Calculations on a (11-20) slab of ordered Rb0.5K2.5P (P3m1) (8.5 Å thick film) with r2SCAN+D3(BJ)-ATM yield a surface energy of 0.34 J m-2.